Simulation summary

DD-r2SCAN run on α-Al2O3 [#167], Ru atom occupying an Al lattice site, net spin 2 μB at charge -3 and 1 μB at charge -4, in a metastable form at charge -3 (remark: one charge is never the lowest (negative U); an unsure charge correction; one vibration describes it poorly; from an extrapolated curve; such values missed their lab check) finished: S (q = -4, from the q = -3 geometry) = 45
DD-r2SCAN run on wurtzite GaN [#186], antisite Ga on the N sublattice, net spin 1 μB at charge +3 and 2 μB at charge +2, in a metastable form at charge +2 (remark: one charge is never the lowest (negative U); one vibration describes it poorly; such values missed their lab check) finished: S (q = +3, from the q = +2 geometry) = 35, effective vibrational quantum ħΩ at charge +3 along the generalized coordinate Q between charge states +3 and +2 = 21 meV, S (q = +2, from the q = +3 geometry) = 87, effective vibrational quantum ħΩ at charge +2 along the generalized coordinate Q between charge states +3 and +2 = 16 meV, emission bandwidth at 0 K for electron capture by a center of charge +3 = 0.36 eV
r²SCAN run on α-quartz SiO2 [P3221], interstitial H, net spin 0 μB at charge +1 and 1 μB at charge 0 (remark: a lower electronic state was found; one charge is never the lowest (negative U); one vibration describes it poorly; such values missed their lab check) finished: S (q = +1, from the q = 0 geometry) = 55, effective vibrational quantum ħΩ at charge +1 along the generalized coordinate Q between charge states +1 and 0 = 87 meV, effective vibrational quantum ħΩ at charge 0 along the generalized coordinate Q between charge states +1 and 0 = 34 meV
HSE06 run on monoclinic HfO2, Si atom occupying a Hf lattice site, net spin 0 μB at charge 0 and 1 μB at charge -1, in a metastable form at charge 0 (remark: one vibration describes it poorly; from an extrapolated curve; such values missed their lab check) finished: S (q = -1, from the q = 0 geometry) = 68